r²SCAN gives the (101) surface of tetragonal SrNi$_{2}$As$_{2}$ (I4/mmm) (As termination above Ni) an isotropic surface stress f (tensile positive) of 1.5 N/m.
HSE06 gives the (010) surface of orthorhombic La(CN$_{2}$)F (Cmcm) (F termination above La, 2 N and 2 C, from the bulk band edges) an electron affinity χ of 2.83 eV.